DFT results

Calculations on Na2LiP3O9·4H2O (P-1) with r2SCAN with spin–orbit coupling yield a SOC-induced valence-band spin splitting of 0.00 meV, a spin-splitting parameter α of the valence band of 0.00 eV Å, an energy separation of the spin-split conduction bands of 0.00 meV and a CB spin-splitting coefficient α of 0.00 eV Å.

With r²SCAN, we obtain for YMnAl5 (P4/mmm) a Drude plasma frequency of 3.54 eV, an rms Fermi velocity ⟨v_F²⟩^(1/2) of 4.55 ×10⁵ m/s, an electrical resistivity times electron MFP of 19.1 ×10⁻¹⁶ Ω m², a lowest plasma frequency ω_p of 3.38 eV, a max. plasma freq. of 3.83 eV and a resistivity × MFP along the best axis of 16.0 ×10⁻¹⁶ Ω m².

Calculations on WMn2Ni9 (P4/mmm) with r²SCAN yield an average QTAIM charge of W of 0.83 e, an average QTAIM charge of Mn of 0.69 e and an average QTAIM charge of Ni of -0.25 e.

Calculations on RbCaInF6 (Imma) with r²SCAN yield a per-atom electron population of the occupied Rb(4p) states of 6.0, a DOS-weighted average of E − E_VBM over occupied Rb 4p states of -7.68 eV, a per-atom electron population of the occupied In(5s) states of 0.4, a DOS-weighted average of E − E_VBM over occupied In 5s states of -4.10 eV, a per-atom electron population of the occupied In(5p) states of 0.5 and a DOS-weighted average of E − E_VBM over occupied In 5p states of -2.36 eV.

Calculations on Pd3Cu3Au2 (Pmmm) with r²SCAN yield an elastic stiffness C44 of 61.1 GPa, an elastic stiffness C55 of 78.4 GPa and an elastic stiffness C66 of 66.0 GPa.

With r²SCAN, we obtain for TiPt5Zn2 (I4/mmm) an imaginary part of the dielectric constant due to interband transitions at 3 eV of 25 and an imaginary part of the dielectric constant due to interband transitions at 5 eV of 5.9.

With r2SCAN+rVV10, we obtain for AuScSnTe3 (P21/m) a compression modulus of 34 GPa.

With r²SCAN, we obtain for La4Al (I4/m) a Bader volume averaged over La sites of 30.9 Å^3 and a Bader volume averaged over Al sites of 35.2 Å^3.

With r²SCAN, we obtain for LaBiO3 (P21/c) a formation energy from the elements of -2.41 eV per atom.

With r²SCAN, we obtain for Sr2Pd4CuSb3 (P-4m2) a formation energy from the elements of -0.75 eV per atom.

Calculations on C17H12MnNO4 (P-1) with HSE06 yield a calculated minimum vertical gap between the valence and conduction bands of 3.35 eV and a calculated band-gap energy (incl. SOC) of 3.34 eV.

With r²SCAN, we obtain for YRhC2 (Amm2) a calculated band-gap energy of 0.00 eV.